DFT results

Calculations on RuPo2 [Pnnm, No. 58] with r²SCAN yield a net magnetization of 0.00 μ_B/atom.